Q: What does rev-vdW-DF2 give for the reaction H2* + Cl* → HCl* + H* on Al-terminated RuAl(100) precovered with 5.6 Cl per nm² (1.07 nm² cell) (remark: the search may have missed a lower arrangement of the layer)?
A: The H-H distance in the transition state (breaking bond) is 2.08 Å, the H-Cl distance in the transition state (forming bond) is 1.33 Å, the magnitude of the transition state's imaginary frequency (rigid slab) is 349 cm-1, the net Bader charge on the adsorbate in the transition state is -0.75 e and the zero-point correction to the forward barrier is -0.02 eV.

Q: What does rev-vdW-DF2 give for the reaction H2* + Cl* → HCl* + H* on Si-terminated C54-TiSi2(111) precovered with 10.3 Cl per nm² (1.36 nm² cell) (remark: the layer has a lower arrangement that the search missed; the barrier may be far too high, as the path may not begin at the reactant's lowest pose; the surface itself rearranges; may include a further rebuilding of the surface; a lower path, on which other bonds change too, may exist)?
A: The H-H distance in the transition state (breaking bond) is 1.01 Å, the H-Cl distance in the transition state (forming bond) is 1.55 Å, the magnitude of the transition state's imaginary frequency (rigid slab) is 215 cm-1, the net Bader charge on the adsorbate in the transition state is -0.59 e and the zero-point correction to the forward barrier is 0.00 eV.

Task: estimate the rev-vdW-DF2 result for the reaction H2* → 2 H* on Al/Sc-terminated Al3Sc(111) precovered with 8.6 CH3 per nm² (1.16 nm² cell).
Answer: H-H distance in the transition state (breaking bond) 1.13 Å, magnitude of the transition state's imaginary frequency (rigid slab) 1062 cm-1, net Bader charge on the adsorbate in the transition state -0.74 e and zero-point correction to the forward barrier -0.01 eV

Q: What does rev-vdW-DF2 give for H2* dissociation to 2 H* on Cp/Mo(321) at 2.4 Cp/nm² (1.67 nm² cell) (remark: the layer has a lower arrangement that the search missed)?
A: The H-H distance in the transition state (breaking bond) is 1.00 Å, the magnitude of the transition state's imaginary frequency (rigid slab) is 388 cm-1, the net Bader charge on the adsorbate in the transition state is -0.32 e and the zero-point correction to the forward barrier is -0.06 eV.